First-principles data

Formula & Method & Remark & Result \\
\hline
Bi$_2$O$_3$(010) (P2$_1$/c)/Ba$_2$ZrO$_4$(110) (I4/mmm) interface & r²SCAN+rVV10 with HSE06 band edges & - & valence band offset (Bi$_2$O$_3$ relative to Ba$_2$ZrO$_4$) -0.388 eV; conduction band offset (Bi$_2$O$_3$ relative to Ba$_2$ZrO$_4$) -1.94 eV \\
R-3m KErS2(0001) on P-3m1 MgI2(0001) & r²SCAN+rVV10 with HSE06 band edges & 4f levels left out & valence band offset (KErS$_2$ relative to MgI$_2$) 3.54 eV; conduction band offset (KErS$_2$ relative to MgI$_2$) 2.60 eV \\
BaCu$_2$O$_2$(100) (I4$_1$/amd)/ZnO(11-20) (P6$_3$mc) interface & r²SCAN+rVV10 with HSE06 band edges & - & valence band offset (BaCu$_2$O$_2$ relative to ZnO) 0.956 eV; conduction band offset (BaCu$_2$O$_2$ relative to ZnO) 1.02 eV \\
ZrSe$_2$(0001) (P-3m1)/ZnO(0001)A (P6$_3$mc) interface & r²SCAN+rVV10 with HSE06 band edges & - & valence band offset (ZrSe$_2$ relative to ZnO) 2.13 eV; conduction band offset (ZrSe$_2$ relative to ZnO) 0.458 eV \\
AlInP$_2$(112) (P-4m2) [zincblende (110)]/CuGaS$_2$(101) (I-42d) interface, fit 2 & r²SCAN+rVV10 with HSE06 band edges & - & valence band offset (AlInP$_2$ relative to CuGaS$_2$) -0.0993 eV; conduction band offset (AlInP$_2$ relative to CuGaS$_2$) -0.0961 eV \\
KI(100) (Fm-3m)/Al$_2$O$_3$(01-12) (R-3c) interface & r²SCAN+rVV10 with HSE06 band edges & - & valence band offset (KI relative to Al$_2$O$_3$) 1.41 eV; conduction band offset (KI relative to Al$_2$O$_3$) -2.07 eV \\
Dy$_2$O$_3$(110) (Ia-3)/GeTe(100) (Fm-3m) interface & r²SCAN+rVV10 with HSE06 band edges & 4f levels left out & valence band offset (Dy$_2$O$_3$ relative to GeTe) -3.58 eV; conduction band offset (Dy$_2$O$_3$ relative to GeTe) 1.63 eV \\
SnSe(010) (Cmcm)/SrSi$_6$N$_8$(100) (Imm2) interface & r²SCAN+rVV10 with HSE06 band edges & - & valence band offset (SnSe relative to SrSi$_6$N$_8$) 2.73 eV; conduction band offset (SnSe relative to SrSi$_6$N$_8$) -1.23 eV \\